DFT results

Compound, Symmetry, Case, Functional, Remark, Result, measured
CaZnF4 (010), "Cmmm, orthorhombic", 3.5 Å thick film, PBE0@PBE, -, theoretical energy band gap 6.7 eV, -
Al4SnSiO10, Amm2, -, DFT-LDA, doubtful, orientationally averaged effective hole mass (harmonic average) 2.614 mₑ, -
Ta4C3, "R3m, rhombohedral", "N substituting for C (site 1 of 3), substituted fraction x = 1/12", MACE-MPA-0 (machine-learned potential), -, energy of substitution -0.6 eV, -
BiSbTe3, -, "Cd substituting for Sb in a sheet, 1 in 4", DFT (PBEsol), doubtful, energy of substitution 0.3 eV, -
Al2CTe, R3m, "(11-20) surface, 3.6 Å film", DFT-LDA, doubtful: it includes the strain energy of another functional's geometry, surface energy 0.6 J/m², -
YNbV5Sn6, Cmm2, -, PET-OMAD-S (machine-learned potential), -, formation energy per atom -0.3 eV/atom, -
InGa4AlSb6, R3, -, DFT (PBEsol), -, a-axis lattice constant 7.551 Å; c lattice constant 21.56 Å, -
MgCdSSe (11-20), "P3m1, trigonal", 12.5 Å thick film, MS2, doubtful: it includes the strain energy of another functional's geometry, surface energy 0.4 J/m², -
HfTa2Ge4Si2, "P2, monoclinic", -, DFT (PBEsol), -, formation energy per atom -0.5 eV/atom, -
Ge2C3, "R3m, rhombohedral", "free-standing 2D crystal, layer count 1", DFT (r2SCAN), doubtful: it includes the strain energy of another functional's geometry, formation energy per atom 0.8 eV/atom, -
BaSi2, -, "thin (11-20)-oriented layer, slab thickness of about 10 Å", DFT (PBEsol), -, a-axis lattice constant 5.013 Å; b 7.088 Å; mean nearest-neighbour (NN) spacing 2.723 Å; vertical distance between the top and bottom atoms 8.749 Å, -
Cd2ZnS2Se (010), "Imm2, orthorhombic", 6.2 Å thick film, PW91, -, theoretical smallest direct gap 1.553 eV, -
CrVP2 (010), "Imm2, orthorhombic", 9.4 Å thick film, DFT (PBE), doubtful, mean nearest-neighbour (NN) spacing 2.317 Å; film thickness measured between the outermost atomic centers 8.076 Å; shortest interatomic distance 2.246 Å, -
NaTaO3 (100), "Cmcm, orthorhombic", 10.8 Å thick film, DFT (PBE), -, surface energy 0.3 J/m², -
Sc2InAlO6, "R3, rhombohedral", "neutral Sc vacancy (site 1 of 2), 40-atom supercell, elemental reference states", MACE-MPA-0+D3(BJ) (machine-learned potential), -, E_f 12.6 eV, -
Ta3Sn, "Pm-3n, cubic", "Nb substituting for Ta, substituted fraction x = 1/24", WC, doubtful, electronic density of states near the Fermi level (within about 0.4 eV) 0.931 states/eV per atom, -
VAlO3, R-3, -, DFT (r2SCAN), -, maximum atom-resolved spin moment 1.842 Bohr magnetons, -
SnGe7, "Cm, monoclinic", "P substituting for Ge (site 7 of 7), substituted fraction x = 1/28", DFT (PBEsol), -, a-axis lattice constant 15.12 Å; b 4.092 Å; c lattice constant 7.099 Å; avg. dopant–NN distance (4 neighbors) 2.460 Å; ΔV/V (per-atom volumes) -0.337 %, -
BCT-ZnO (100), -, 8.3 Å thick film, WC, -, E_vac − E_VBM 5.5 eV, ZnO (P63mc): ionisation energy 8 eV (approximate)
HfTiO4, I-4m2, "(100) surface, 3.9 Å film", DFT (PBEsol), -, E_vac − E_CBM 3.5 eV, -
MnP-type PdGe, Pnma, "(010) surface, 8.9 Å film", DFT (r2SCAN), -, electronic density of states near the Fermi level (within about 0.4 eV) 0.412 states/eV per atom, -
YAlO3 (11-20), "R-3c, rhombohedral", 10.5 Å thick film, DFT (PBE), -, E_vac − E_VBM 6.5 eV, -
HfTaN2, "P-6m2, hexagonal", "neutral Hf antisite on the Ta site, periodic cell with 36 atoms", DFT (PBE), -, average outward breathing displacement of the defect's nearest neighbours 0.034 Å; maximum displacement of a host atom from its unrelaxed position 0.037 Å, -
VSnS4, "P2/m, monoclinic", -, DFT-LDA, -, theoretical energy band gap 0.0 eV, -
MgZnCl4, "P2/m, monoclinic", "free-standing 2D crystal, 2-layer-thick film", HSE06@PBE, -, E_vac − E_VBM 8.9 eV, -
SiC7, "P-42m, tetragonal", "B substituting for Si, doped at 1 in 4, biaxially strained by -1% in the (001) plane", DFT (PBE), -, a-axis lattice constant 3.773 Å; c lattice constant 3.756 Å; avg. dopant–NN distance (4 neighbors) 1.605 Å; ΔV/V (per-atom volumes) -1.861 %, -
TiMo (100), "Cmmm, orthorhombic", 6.3 Å thick film, optB86b-vdW, -, WF 3.9 eV, -
MgZnO2 (11-20), "R-3m, rhombohedral", 7.5 Å thick film, DFT (PBEsol), -, mean nearest-neighbour (NN) spacing 2.037 Å; film thickness measured between the outermost atomic centers 5.930 Å; shortest interatomic distance 1.998 Å, -
ZrMo2O8, "P-3m1, trigonal", -, HSE06@PBE, -, theoretical smallest direct gap 5.055 eV, -
Si2CGe, "R3m, rhombohedral", "neutral C antisite on the Ge site, 28-atom supercell, elemental reference states", DFT-LDA, doubtful: it includes the strain energy of another functional's geometry, E_f -0.3 eV, -
CsSi (001), "Cmcm, orthorhombic", 9.7 Å thick film, SCAN, -, theoretical energy band gap 0.0 eV, -
CoFe, P-6m2, "(11-20) surface, 6.2 Å film", DFT (PBE), not the ground state, WF 4.2 eV, -